DFT results

## Bi2GeTe4 [R-3m], (0001) surface
r²SCAN+D4 results
surface energy: 0.12 J/m^2

## LiFeP2O7 [Aem2], (010) surface
r²SCAN+U results
surface energy: 0.46 J/m^2

## HgZn2In4Se9 [C2], (20-3) surface
r²SCAN+rVV10 results
surface energy: 0.57 J/m^2

## orthorhombic Cu2SiS3 (310) surface [Cmc21]
r2SCAN results
surface energy: 0.40 J/m^2

## tetragonal Cu3CdAs4 (103) surface [I-42m]
r²SCAN+rVV10 results
remark: perhaps lowered by a distortion
surface energy: 0.25 J/m^2

## monoclinic Na2CoAlO4 (111) surface [P2/m], no spin
r2SCAN results
surface energy: 1.00 J/m^2

## monoclinic Sr2Mg3ZnP4 (010) surface [Pm]
r2SCAN results
surface energy: 0.82 J/m^2

## orthorhombic BaCu2S2 (001) surface [Pnma]
r2SCAN results
remark: perhaps lowered by a distortion
surface energy: 0.64 J/m^2

## rhombohedral BeCO3 (20-25) surface [R-3c]
r2SCAN results
remark: perhaps lowered by a distortion
surface energy: 0.28 J/m^2

## rhombohedral Co3Cu5 (01-15) surface [R-3m]
PBEsol results
surface energy: 2.08 J/m^2

## LiBC [F-43m], (110) surface
r2SCAN results
surface energy: 0.60 J/m^2

## tetragonal Ta5B2As (105) surface [I4/mcm]
r2SCAN results
surface energy: 2.82 J/m^2

## tetragonal Sr2MgGe2O7 (001) surface [P-421m]
r2SCAN results
surface energy: 1.05 J/m^2

## cubic K3BiTe3 (201) surface [P213]
r²SCAN+rVV10 results
surface energy: 0.33 J/m^2

## orthorhombic Mo2Re2H3 (110) surface [Pbam]
PBEsol results
surface energy: 2.83 J/m^2

## monoclinic K2Se2O7 (100) surface [C2/c]
r2SCAN results
surface energy: 0.16 J/m^2

## orthorhombic Pd2CoSi (100) surface [Pnma]
r2SCAN results
surface energy: 1.57 J/m^2

## orthorhombic FeSi2P3 (051) surface [Imm2]
PBEsol results
surface energy: 0.71 J/m^2

## monoclinic ZrNbO3N (111) surface [P21]
r2SCAN results
surface energy: 1.34 J/m^2

## rhombohedral ScZr2NbFe8 (10-14) surface [R3m]
r²SCAN+rVV10 results
surface energy: 2.72 J/m^2

## orthorhombic CdFeO3 (011) surface [Pnma]
r2SCAN results
surface energy: 1.00 J/m^2

## cubic FePd6Ag (331) surface [Fm-3m]
r2SCAN results
surface energy: 1.61 J/m^2

## tetragonal ReMn2AlC (111) surface [P4/mmm]
r2SCAN results
surface energy: 2.17 J/m^2

## NaTi3N4 [R-3m], (0001) surface
r2SCAN results
surface energy: 1.16 J/m^2